Compound; System; Theory; Si-Si distance at the transition state (a bond that the reaction forms) [Å]; F-Si distance at the transition state (a bond that the reaction forms) [Å]; Si-F distance at the transition state (a bond that the reaction breaks) [Å]
otherwise H-covered Si(110); reaction SiF4(g) → SiF3* + F* (dissociative adsorption) at two bonded surface atoms (bare Si and bare Si), 1.25 nm² cell; r²SCAN+rVV10; 2.84; 2.09; 1.69